Simulation summary

compound & system & method & remark & energy of the transition state relative to the neutral passivated site alone and a free H atom [eV] \\
\hline
dangling bond on an As atom bonded to two Ga and one Al, close to the interface of As-terminated GaAs(001) with Al$_{2}$O$_{3}$ & 1.0 Å into the GaAs from interface 2, the lower As-terminated (001) face of GaAs against Al2O3, total charge 0, reaction: among the atoms of As• + HF, a step that breaks As-H and Al-F and forms As-H and Al-F & LC-ωPBE & one path at one site in one model; a more direct path may be much lower; the dangling bond's spin starts on another atom; an end point may not be fully relaxed; more than one step, with one saddle converged; not checked against measurements & -1.42 \\